DFT results

| formula | space group | lab value | functional | result |
|---|---|---|---|---|
| Ga5TiO4 | P21/c | - | DFT (r2SCAN) | theoretical density 5.22 g/cm3; formation energy with respect to competing phases 68 meV/atom; cohesive energy per atom 4.66 eV/atom; D(E<sub>F</sub>) 0.10 per eV per atom |
| NiFe<sub>3</sub>Y<sub>6</sub> | R-3m | - | DFT (r2SCAN) | theoretical density 4.95 g/cm3; formation energy with respect to competing phases 144 meV/atom; cohesive energy per atom 4.28 eV/atom; D(E<sub>F</sub>) 0.97 per eV per atom |
| In<sub>2</sub>GeTe<sub>4</sub> | P1 | - | r²SCAN+rVV10 | theoretical density 5.79 g/cm3; formation energy with respect to competing phases 27 meV/atom; cohesive energy per atom 3.07 eV/atom |
| Ca2GeSiO6 | P21/c | - | DFT (r2SCAN) | theoretical density 4.72 g/cm3; formation energy with respect to competing phases 139 meV/atom; cohesive energy per atom 5.72 eV/atom |
| BaHfSe3 | Pnma | - | r²SCAN+rVV10 | theoretical density 6.79 g/cm3; formation energy with respect to competing phases -33 meV/atom; cohesive energy per atom 5.35 eV/atom |
| In<sub>2</sub>SbTe<sub>5</sub> | P-3m1 | - | r²SCAN+rVV10 | theoretical density 5.96 g/cm3; formation energy with respect to competing phases 40 meV/atom; cohesive energy per atom 2.84 eV/atom |
| Zn<sub>2</sub>KO<sub>2</sub>F | Cmc2<sub>1</sub> | - | DFT (r2SCAN) | theoretical density 4.08 g/cm3; cohesive energy per atom 3.64 eV/atom |
| WCoB | Pnma | density 13.69 g/cm³ | DFT (r2SCAN) | theoretical density 13.94 g/cm3; cohesive energy per atom 6.65 eV/atom; D(E<sub>F</sub>) 0.197 per eV per atom |
| InZr | P4/mmm | - | DFT (r2SCAN) | theoretical density 7.80 g/cm3; cohesive energy per atom 4.48 eV/atom; D(E<sub>F</sub>) 0.577 per eV per atom |
| AlHf3N5 | Pm | - | DFT (r2SCAN) | theoretical density 9.29 g/cm3; formation energy with respect to competing phases 40 meV/atom; cohesive energy per atom 6.96 eV/atom; D(E<sub>F</sub>) 0.05 per eV per atom |
| RuLu<sub>2</sub>O<sub>5</sub> | P2<sub>1</sub>/c | - | DFT (r2SCAN) | theoretical density 9.30 g/cm3; formation energy with respect to competing phases 100 meV/atom; cohesive energy per atom 6.42 eV/atom |
| Ti2Se5 | P21/m | - | DFT (r2SCAN) | theoretical density 5.04 g/cm3; formation energy with respect to competing phases 12 meV/atom; cohesive energy per atom 4.24 eV/atom |